First-principles data

* NaHgF3 (space group R3c): DFT (r2SCAN) (remark: doubtful) hole mass (harmonic mean over directions) 2.797 m_e
* Ga2Al3PSb3As (space group C2): TASK hole mass (harmonic mean over directions) 0.214 m_e
* BSiGeP (space group P-4): DFT (r2SCAN) hole mass (harmonic mean over directions) 0.249 m_e
* GeI2 (space group R-3m): DFT (r2SCAN) hole mass (harmonic mean over directions) 1.510 m_e
* Nb2Co2GaSb (space group I-42d): DFT (r2SCAN) hole mass (harmonic mean over directions) 0.570 m_e
* B3AlNAs3 (space group Amm2): hybrid DFT (HSE06) hole mass (harmonic mean over directions) 0.276 m_e
* Rb2Ag2HfTe4 (space group C222): DFT (PBEsol) hole mass (harmonic mean over directions) 0.629 m_e, shear modulus (Hill average) 11.06 GPa, Young's modulus (Hill average) 28.40 GPa, highest zone-centre vibration of the computed cell 192.2 cm⁻¹, Poisson's ratio (Hill average) 0.284, longitudinal speed of sound in a polycrystal 2.487 km/s
* Cs2H2SSe (space group P-1): AM05 (remark: doubtful) hole mass (harmonic mean over directions) 1.123 m_e